Computed values

With transition-state theory on rev-vdW-DF2//r2SCAN+rVV10, we obtain for the reaction Ru(EtCp)(dmpd) → C14H19Ru* + H* (by C-H scission; Ru(EtCp)(dmpd) = (2,4-dimethylpentadienyl)(ethylcyclopentadienyl)ruthenium) on Cu2O(100) with 5.6 bridging OH per nm² (a model of copper's native oxide) (1.43 nm² cell, gas at 10 Pa) (remark: this method missed its lab check on sticking probabilities; crowded by its periodic images; with estimated vibrations) a log10 of the rate constant of the reaction from the adsorbed state in s⁻¹ (250 °C) of -1.7.

Calculations on Pd9Si2 [Pnma, orthorhombic] with optB88-vdW//rev-vdW-DF2 (remark: counts from a falsely ferromagnetic state of an element) yield a harmonic enthalpy of formation at 298 K of -0.404 eV/atom.

Calculations on Cl_i in Pb2ZrTiO6 [R3m, rhombohedral] with DD-RSH-CAM (remark: the guest may have taken a host atom's site; this charge state isn't settled) yield a distance from the Cl atom to its nearest neighbour, Ti (charge +1) of 2.38 Å.

Calculations on the reaction La-O + HF → La-F + H-O of one molecule with one La-O bond in amorphous phase of LaAlO3 (at one 2.59 Å bond picked as typical, with the attacked La bonded to 7 O, and the leaving O to 1 Al and 3 La at angles of 92°, 99° and 102° to the bond, in the product) with r2SCAN+rVV10 (remark: a learned potential made the glass; other bonds change too; the molecule falls apart with no barrier) yield a distance from the attacked La to the leaving O of 3.46 Å, a distance from the attacked La to the molecule's F of 2.39 Å, a distance from the molecule's F to the transferred H of 2.57 Å and a distance from the leaving O to the transferred H of 1.00 Å.

With DFT (PBEsol), we obtain for the Σ41 (910)[001] symmetric tilt grain boundary in bcc Nb (remark: the same calculation in r2SCAN missed its lab check; may depend on the cell's size) a grain boundary energy of 0.742 J/m².

With r2SCAN ΔSCF, we obtain for an O atom (of a hydroxyl; neighbours In at 2.27 Å (which has 4 O), In at 2.32 Å (5 O), In at 2.34 Å (5 O); H at 0.993 Å; 0.99 Å from the defect) at interstitial H (charge -1; as a hydroxyl; nearest metals In at 2.6 Å, In at 2.7 Å, In at 2.8 Å, In at 2.8 Å and In at 3.1 Å) in In2O3 (amorphous) (remark: a learned potential made the glass; it may ionize in a larger cell; metals trap two of the electrons, and in HSE06 such forms are almost never as stable as charge +1; includes a lasting rearrangement of the glass; without the cell's charged background, about 0.2 eV higher per unit of positive charge) a core-level O 1s binding-energy shift (relative to its element's mean in the defect-free film) of 1.33 eV.

Calculations on an O atom (bonded to 3 In and 1 Ga at 1.91 to 2.34 Å) in amorphous indium gallium oxide with an atomic In:Ga ratio of 3:1 (defect-free, melt-quenched sample 2) with r2SCAN with semicore states (remark: such values missed their lab check; a learned potential made the glass) yield a quadrupole coupling C_Q of ¹⁷O of 2.43 MHz.

Calculations on an O atom (bonded to 2 In and 1 Zn; to 2 In, 1 Ga and 1 Zn without the defect; 2.95 Å from the defect) at an O vacancy holding one H (charge -1; as H on metal; the missing O was bonded to 2 In, 1 Ga and 1 Zn; nearest metals In at 1.3 Å, In at 2.1 Å, Ga at 2.3 Å, Zn at 2.7 Å and Ga at 3.4 Å) in amorphous InGaZnO4 (cooled at 3 K/ps) with DFT (r2SCAN) (remark: not checked against measurements; a learned potential made the glass; metals trap two of the electrons, and in HSE06 such forms are almost never as stable as charge +1; without the cell's charged background, about 0.2 eV higher per unit of positive charge; with the core hole its sign may differ) yield an initial-state O 1s binding-energy shift (relative to its element's mean in the defect-free film) of -0.90 eV and an initial-state O 1s binding-energy shift (relative to the same atom without the defect) of -0.39 eV.

With r2SCAN-D4/SMD//B3LYP-D4, we obtain for Si-N bond scission by aqueous H2SO4 in Si(OH)3-NH2 (a model cluster for Si3N4) (extra explicit H2O: 3, etchant: 1 mol/L, preassociated, mechanism: associative) (remark: this method missed its lab check; the change with temperature is unreliable; ωB97M-V's Si-N barriers are far below those from measured etch rates) a log10 of the Eyring rate per bond in s⁻¹ (80 °C, 1 mol/L of preassociated etchant) of 8.7 and a log10 of the Eyring rate per bond in s⁻¹ (160 °C, 1 mol/L of preassociated etchant) of 9.9.

With HISS, we obtain for a C vacancy near the interface of SiO2 on 4H-SiC(11-20) (2.2 Å into the 4H-SiC from interface 2, at a site bonded to 4 Si) (remark: one site in one model; shallow levels aren't counted; the defect moves or rebonds away from this site) a stable charge with the Fermi level at the VBM of 4H-SiC of 2 e and a stable charge with the Fermi level at the CBM of 4H-SiC of 0.00 e.

With RPBE, we obtain for NiSi [Pnma] (MnP-type structure, axes b < a < c, in shear on (001) along [010], other stresses relaxed) (remark: not well converged with the k-mesh, so an early peak may not be real) a true shear stress (at 10.5% shear strain) of 6.73 GPa, a true shear stress (at 12.2% shear strain) of 6.44 GPa, a true shear stress (at 14% shear strain) of 6.67 GPa and a true shear stress (at 17.5% shear strain) of 7.45 GPa.

With DFT (PBEsol), we obtain for the surface step with line direction [1-10] on the (110) plane of Ag [Fm-3m, cubic] (vicinal model: unreconstructed (7 7 -1), single-height steps, terrace width = 14.2 Å) (remark: the same calculation in r2SCAN+rVV10 missed its lab check; not converged with the slab's thickness or the k-mesh; the unreconstructed terrace may be unstable against steps) a step formation energy per period of -17 meV and a step formation energy per length of -6.0 meV/Å.

Calculations on [Co(NH3)5(H2O)]^2+ + NH3 <=> [Co(NH3)6]^2+ + H2O (aqueous) with ωB97M-V/C-PCM//B3LYP-D4 with no outer waters (remark: the same calculation in ωB97M-V/SMD missed its lab check) yield a log10 of the binding constant at 25 °C of 1.0.

Calculations on cleavage of free MoF(NH2)⁺ into MoF and NH2 with the charge remaining on MoF with ωB97M-V//ωB97X-D3(BJ) (remark: not checked against measurements) yield a dissociation energy at 0 K of 3.65 eV.

With harmonic transition-state theory on RPBE//rev-vdW-DF2, we obtain for the reaction CH3N(CH3)CH2C(CH2)O* + O* → CH3N(CH2)CH2C(CH2)O* + OH* on Cu(111) a log10 of the forward rate constant in s⁻¹ (200 °C, per site at unit coverages) of 0.4, a log10 of the forward rate constant in s⁻¹ (300 °C, per site at unit coverages) of 2.5, a log10 of the forward rate constant in s⁻¹ (400 °C, per site at unit coverages) of 4.0 and a log10 of the backward rate constant in s⁻¹ (300 °C, per site at unit coverages) of 5.4.

Calculations on the removal of one surface atom as SiBr2(g) on Br/Si(100), coverage 10.2 Br nm⁻², adsorbed on the clean p(2×2) buckled-dimer reconstruction (surface unit cell of 1.18 nm²) with RPBE//r2SCAN+rVV10 (remark: not checked against measurements; a rebuilt layer, which a real surface needn't reach; an upper bound) yield a removal energy (at the easiest site found, with any ligands taken from the surface) of 0.47 eV.

Calculations on the reaction [C6H15O3Si]* + HfCp(NMe2)3 → NMe2* + [C6H15O3Si]Hf(C5H5)(NMe2)2* (HfCp(NMe2)3 = (cyclopentadienyl)tris(dimethylamido)hafnium) at a full inhibitor layer of trimethoxy(propyl)silane (bound by Si(nPr)(OMe)3 → SiC6H15O3* + ½ H2; 1.9 per nm²) on bare Ru(0001) (1.57 nm² cell) with r2SCAN+rVV10 (remark: an unconfirmed saddle) yield a Bader charge of the reacting Ru atom at the transition state of 0.16 e, a Bader charge of the reacting O atom at the transition state of -1.41 e, a Bader charge of the reacting Hf atom at the transition state of 2.35 e and a Bader charge of the reacting N atom at the transition state of -1.08 e.

With ωB97M-V/SMD//B3LYP-D4 with no outer waters, we obtain for the aqueous equilibrium [Ru(C2H7NO)(H2O)4]³⁺ + C2H7NO ⇌ [Ru(C2H7NO)2(H2O)2]³⁺ + 2 H2O (ligand, in any protonation state: ethanolamine) (remark: this method missed its lab check; the method's mean absolute error on like measurements is 8.1 log units) a log10 of the binding constant at 25 °C of 13.8 and a standard Gibbs energy of reaction at 25 °C of -78.5 kJ/mol.

With r2SCAN+rVV10, we obtain for polar orthorhombic (Pca21) Hf0.5Zr0.5O2 with Ca on 6.25% of the cation sites and compensating vacancies on 3.12% of the O sites ((111) film at 0% biaxial strain, one quasi-random Hf15Zr15Ca2O62 cell, single domain, axis 1 the long one and 3 along the polarization as counted from fluorite) (remark: not checked against measurements) a piezoelectric constant d33,f of a clamped film (along its normal) of -1.71 pm/V.

With r2SCAN+rVV10, we obtain for the reaction Al-O + H2O → Al-OH + H-O of one molecule with one Al-O bond in amorphous Al2SiO5 (at one 1.92 Å bond picked for a low transition state, with the attacked Al bonded to 5 O, and the leaving O to 3 Al at angles of 124° and 127° to the bond) (remark: this method missed its lab check on reaction energies; a learned potential made the glass; other bonds change too; the search is unsure in glasses with a metal) a free energy of reaction (each gas at 1 bar, 25 °C) of -0.83 eV, a free energy of reaction (each gas at 1 bar, 400 °C) of -0.16 eV and a free energy of reaction (each gas at 1 bar, 900 °C) of 0.70 eV.

With PBE0-D3(BJ)//ωB97X-D3(BJ), we obtain for the gas-phase dissociative ionization e⁻ + SiBr(OMe)3 → SiBr(OMe)2 + OCH3⁺ (rearranged) + 2 e⁻ (remark: not checked against measurements) a thermochemical threshold energy at 0 K of 12.23 eV.

Calculations on SiH3CH3* dissociation to CH3* + SiH3* on Si-terminated WSi2(112) (tetragonal phase) with RPBE//rev-vdW-DF2 (remark: the reactant is unbound in this method, so this means little) yield an activation barrier from the adsorbed reactant of 1.45 eV.

With DFT (PBEsol), we obtain for wurtzite AlN with In on 16.7% of the cation sites ((0001) film at +2% biaxial strain, one quasi-random Al40In8N48 cell, single domain) (remark: not checked against measurements) a piezoelectric constant e33 of 1.78 C/m², a piezoelectric constant e31 of -0.51 C/m², a piezoelectric constant e15 of -0.25 C/m² and a piezoelectric constant e31,f of a clamped film of -1.13 C/m².

Calculations on the reaction Al(CH3)3Cl* + Ti(CH3)Cl2* → Ti(CH3)2Cl2* + Al(CH3)2Cl* on Al-terminated γ-TiAl(110) with harmonic transition-state theory on r2SCAN+rVV10//rev-vdW-DF2 (remark: the same calculation in rev-vdW-DF2 missed its lab check on barriers; the saddle is only one stage's, and another may be higher; DFT didn't follow the whole path; the slab's lower magnetic state isn't used) yield a log10 of the backward rate constant in s⁻¹ (300 °C, per site at unit coverages) of 2.8.

Calculations on the second transition state in the aqueous oxidation of the In-P bond of In(OH)2(H2O)-PH2 (a cluster model of InP) by Cl2 (3 further explicit waters, etchant at 1 mol/L, multistep oxidation; at this point: In-P breaks) with ωB97M-V/SMD//B3LYP-D4 yield a In-P Wiberg bond order (bond to the leaving group) of 0.17, an intrinsic atomic orbital charge on the central In of 1.57 e and an intrinsic atomic orbital charge on the leaving P of 0.37 e.

Calculations on a top Si atom (originally bonded to 3 O and 1 F) carrying 1 Me2amd (the surface has 1 F fewer; Me2amd = N,N'-dimethylacetamidinate) on α-cristobalite SiO2(101) with 4.9 F atoms per nm² (surface unit cell of 1.63 nm²) with r2SCAN+rVV10 yield a Bader charge of the Si atom of 3.32 e, a total Bader charge of the ligands of -0.74 e, an outward displacement of the Si atom of 0.13 Å, a length of the Si atom's shortest bond to the surface of 1.62 Å and a number of the Si atom's remaining bonds to the surface of 3.

Calculations on the reaction [C2H3O2]* + HfCp(OMe)3 → OMe* + [C2H3O2]Hf(C5H5)(OMe)2 (HfCp(OMe)3 = (cyclopentadienyl)trimethoxohafnium) at a full inhibitor layer of acetic acid (bound by AcOH + NH2* → C2H3O2* + NH3; 4.3 per nm²) on non-crystalline Si3N4 with 4.3 surface NH2 and 4.3 surface NH per square nanometer (1.16 nm² surface unit cell) with rev-vdW-DF2//r2SCAN+rVV10 (remark: not checked against measurements; its edge-sharing tetrahedra may be unusually reactive; one patch of a glass that a learned potential made; the slab has a lower form) yield a reaction energy (from the separated reactants to the separated products) of -0.33 eV.

Calculations on a single Ru atom adsorbed on Co(10-10) with RPBE yield a distance to the nearest Co atom (at the easiest hop's saddle) of 2.28 Å, a height above the clean surface's outermost atom (at the easiest hop's saddle) of 1.38 Å, a Bader charge (at the easiest hop's saddle) of -0.17 e and a magnitude of its Hirshfeld spin moment (at the easiest hop's saddle) of 2.07 μB.

Calculations on the polar Pca2₁ phase of Hf0.5Zr0.5O2 with 6.25 cat.% Lu and compensating vacancies on 1.56% of O sites ((111) epitaxial film, 0% biaxial strain, alloy modeled by one Hf15Zr15Lu2O63 SQS) with DFT (LDA) (remark: not checked against measurements) yield a mean static permittivity (at fixed strain) of 22.6, a static permittivity normal to the film (at fixed strain) of 22.3, a mean optical permittivity of 5.25, a static permittivity along the long axis a (at fixed strain) of 19.8, a static permittivity along b (at fixed strain) of 24.2 and a static permittivity along the polar axis c (at fixed strain) of 23.7.

With DFT (r2SCAN), we obtain for F bound to the N vacancy in Ti2N [P42/mnm, tetragonal] (F coordination: 6 Ti, incl. E_f(V_N) vs. elemental N, F source: F2 gas) (remark: not checked against measurements) a solution energy (without zero-point energy) of 0.91 eV and a solution energy (with zero-point energy) of 0.94 eV.

Calculations on an extra Cu atom in amorphous La2Hf2O7 (charge 0, mean over cells) with DD-PBE0 on r2SCAN geometries (remark: not checked against measurements; a learned potential made the glass; charge or spin leaves the guest in some cells) yield a barrier to migrate 10 Å from its lowest site of 1.55 eV.

Calculations on H_i-H_i in MgO [Fm-3m, cubic] (charge +1, spin 1/2, about D2h symmetry, nucleus: O with 6 Mg at 2.07 to 2.16 Å, 3.07 Å from the atom with the most spin, mean of 4 alike) with hybrid DFT (HSE06) (remark: this charge is never the stable one) yield an isotropic ¹⁷O hyperfine coupling a of -12.8 MHz, an axial ¹⁷O hyperfine coupling b (A∥ = a + 2b) of -2.44 MHz, a quadrupole coupling eQVzz/h of ¹⁷O of -0.22 MHz, a field-gradient asymmetry η of 0.03, a net spin on the atom (in its Voronoi cell) of 0.014 electrons and a net s spin on the atom (in its PAW sphere) of 0.001 electrons.